Simulation summary

| Crystal | Space group | Case | Theory | Result |
|---|---|---|---|---|
| potassium cyanide | Cc | external pressure of 1 GPa | HSE06 | calculated direct band gap 6.834 eV; median optical transition energy 11.86 eV |
| MgCa$_4$Te$_5$ | R-3m | external pressure of 1.5 GPa | GW (G0W0@PBE) | calculated direct band gap 3.475 eV |
| Ti3NbC3 | Cmcm | - | PBEsol | atomic volume 11.4 Å³ per atom |
| NbGeSi2O8 | Pm, no. 6 | - | r2SCAN | atomic volume 9.1 Å³ per atom |
| ordered Cd$_{0.6}$Hg$_{0.4}$S | Imm2 | +1.5% (001) biaxial strain, out-of-plane dimension fixed | HSE06 | calculated energy gap 1.25 eV |
| Ni7Pt2 | P-31m | - | PBEsol | near-Fermi-level density of states (DOS, window half-width ≈ 0.2 eV) 1.656 states/eV per atom; electron spin polarization in an energy window around E$_F$ -71.93 %; largest single-site spin moment (m$_{max}$) 0.689 Bohr magnetons |
| BaKAs | F-43m | using the KBaSb cell parameters | LDA | Poisson's ratio (Voigt–Reuss–Hill average) 0.208; aggregate compressional wave velocity V$_P$ 2.792 km s⁻¹; speed of sound (shear waves, polycrystal) 1.696 km s⁻¹; Debye temperature derived from elastic moduli 159.1 K |
| Zn$_4$CoY | F-43m | external pressure of 5 GPa | LDA | calculated direct band gap 0.725 eV |